Task: estimate the r²SCAN with HSE06 band edges result for TiAl3 on Si(110) (remark: this method failed its lab check).
Answer: electron Schottky barrier 0.34 eV and hole Schottky barrier 0.78 eV

Task: estimate the r²SCAN+rVV10 with HSE06 band edges result for hexagonal Zr₂N₂S(0001) on top of cubic LiZnN(110).
Answer: ΔEv (Zr₂N₂S relative to LiZnN) 0.68 eV and ΔEc (Zr₂N₂S relative to LiZnN) 0.22 eV